First-principles data

When a 5-layer stack of H-MoTe2 in AbA CaC BcB CaC AbA stacking (sites lettered from the bottom, anions in capitals) is calculated with r2SCAN+rVV10 (remark: not checked against measurements), the mean electrostatic potential at the atomic positions in layer 5 referenced to that in layer 4 (bottom layer counted first) is -57.3 mV and the upward e⁻ transfer (layer 4 → layer 5) is 1.64 ×10¹² cm⁻².
We ran r2SCAN+rVV10 on a 5-layer stack of InSe in AbbA CaaC AbbA BccB CaaC stacking (sites lettered from the bottom, anions in capitals) (remark: not checked against measurements) and found that its mean electrostatic potential at the atomic positions in layer 5 referenced to that in layer 4 (bottom layer counted first) is -15.6 mV and its upward e⁻ transfer (layer 4 → layer 5) is 0.42 ×10¹² cm⁻².